Computed values

AM05 run on Al₆Cu₃Co [P3m1, No. 156] finished: density of states within about 0.4 eV of the Fermi level = 0.208 states/eV per atom
PET-OMAD-S (machine-learned potential) run on Zr6C2N [P42/mnm] finished: elastic constant C44 = 94.72 GPa, Poisson's ratio (Hill average) = 0.292, longitudinal speed of sound in a polycrystal = 6.234 km/s, transverse speed of sound in a polycrystal = 3.380 km/s, elastic Debye temperature = 443.0 K
optB88-vdW run on L12 Pt3Ag [Pm-3m], (311) surface, 4.8 Å film finished: density of states within about 0.2 eV of the Fermi level = 1.025 states/eV per atom
DFT-r2SCAN run on Ca6Ag16N [Im-3m], neutral Ag interstitial, 46-atom cell, from the pure elements finished: formation energy = 2.0 eV